DFT results

We ran r2SCAN+rVV10 on a Si atom (bonded to N and 3 C; Si-N 1.75 Å, Si-C 1.86 to 1.88 Å) of intact adsorbed SiMe3(NHSiMe3) on clean m-HfO2(001) (adsorbate coverage of 0.95 per nm²) (remark: the surface is metastable, as it has a lower form; at best metastable, as a reacted form is lower; a bond of the surface opens) and found that its height above the adsorbate-free surface's top heavy atom is 3.0 Å. We ran r2SCAN+rVV10 on an F atom (bonded to Ti, and to Ru of the surface; F-Ti 1.91 Å, F-surface Ru 2.13 Å) of intact adsorbed TiF4 on clean (0001) surface of ruthenium (adsorbate coverage of 0.99 per nm²) and found that its height above the adsorbate-free surface's top heavy atom is 2.1 Å. We ran r2SCAN+rVV10 on a Cl atom (bonded to Si, and to Ta of the surface; Cl-Si 2.28 Å, Cl-surface Ta 2.62 Å; one of 2 alike) of intact adsorbed Si2Cl6 on clean (100) facet of the cubic polymorph of TaN (distorted structure) (adsorbate coverage of 0.65 per nm²) (remark: the thin slab distorts; the surface is metastable, as it has a lower form; partly dissociated, with a bond stretched by over 18%) and found that its height above the adsorbate-free surface's top heavy atom is 1.9 Å.